At the PBEsol level, ReRuB₄ [P6̄m2] shows a density of states within about 0.4 eV of the Fermi energy of 0.197 states/eV per atom. According to PBEsol, a neutral tantalum vacancy in ScTaC₂ [R3̄m] (28-atom cell, from the pure elements) has a formation energy E_f of 9.70 eV. According to PET-MAD-S 1.6 (machine-learned potential), the (100) facet of SrSnP [P4/nmm] (8.6 Å film) has a surface energy of 0.75 J m⁻². According to vdW-DF-C09, neutral silicon on the germanium site in ordered Ge₀.₁₂₅Si₀.₈₇₅ [R3] (32-atom cell, Si-rich) (remark: doubtful: it includes the strain energy of another functional's geometry) has a formation energy E_f of 0.91 eV. According to LDA, the (110) surface of thortveitite-type In2Ge2O7 [C2/m] (10.5 Å film) has an electron affinity of 6.19 eV. According to PBE, BaAu2PbO4 [C2/m] has a shortest interatomic distance of 1.997 Å. According to PBEsol, the (010) facet of In₃PAs₂ [Imm2] (19.2 Å film) has an electron affinity of 4.39 eV. At the WC level, bcc tungsten shows a density of states within about 0.4 eV of the Fermi energy of 0.489 states/eV per atom. At the PBEsol level, a neutral oxygen vacancy in ilmenite-type MnNiO₃ (40-atom cell) shows a total spin magnetic moment of the cell of 9.998 μ_B and a maximum atom-resolved spin moment of 3.050 μ_B. According to r2SCAN, In₂Ga₄ScAlO₁₂ [P1] has a harmonic average of the effective mass of holes over crystal directions of 1.034 m₀. At the PBEsol level, the (11-20) surface of TiWCN [P3m1] (7.2 Å film) (remark: doubtful: it includes the strain energy of another functional's geometry) shows a surface energy of 3.47 J m⁻². At the PBE level, the (100) facet of PdAg₃ [I4/mmm] (8.2 Å film) shows a work function Φ of 4.48 eV. According to PBEsol, the (100) facet of ordered Hf₀.₅Ti₀.₅O₂ [C2/m] (10.1 Å film) has a calculated bandgap of 2.33 eV. As measured, Hf0.5Ti0.5O2 (orthorhombic, Pbcn) has an optical gap of 3.42 eV (film, annealed, indirect allowed transition, XPS Hf:Ti 0.38:0.62, optical absorption). At the PBEsol level, a neutral S vacancy (site 1 of 3) in Cd2SSe [Cm] (36-atom cell, from the pure elements) shows a formation energy E_f of 2.73 eV. At the PBEsol level, ordered LiSn₀.₂₅Ge₀.₇₅NO [P1] shows a V/N of 11.4 A^3/atom. According to PBE, the (100) facet of ordered Mg₀.₅Zn₀.₅O [Pmn2₁] (8.3 Å film) has a mean nearest-neighbour (NN) spacing of 1.942 Å, a distance between the top and bottom atomic planes of the slab of 6.619 Å and a shortest interatomic distance of 1.888 Å.